Simulation summary

Crystal	Space group	System	Theory	Magnetic moment of F [μB]
Co	Fm-3m	adsorbed atomic F on the (111) surface, unreconstructed, with the B step (close-packed, with a triangular microfacet), on the vicinal (332) surface with terraces 11.3 Å wide, one F per 7.3 Å of step, with F at the step, bonded to 2 Co of the step's edge	RPBE on rescaled PBEsol geometries	0.1